DFT results

[r2SCAN+rVV10] Pt4S3SeTe4 (#156): volume = 22.3 Å³/atom
[rev-vdW-DF2] Hf4TiS4Se6 (#156): calculated bandgap = 0.00 eV